DFT results

Calculations on a free-standing (100) film of 6 cation layers cut from polar orthorhombic (Pca21) Hf0.5Zr0.5O2 (polar axis c, Hf and Zr in alternate planes, 1×2 cell, bare, doped with 1 Si for Hf per 51 Å² cell, dopants in the outermost cation layer at the face with the lower vacuum level before doping) with one-shot HSE06 on r2SCAN+rVV10 orbitals and geometries (remark: not checked against measurements; the doped film is only metastable) yield a solution energy with α-cristobalite consumed and monoclinic HfO2 released of 0.165 eV per Si.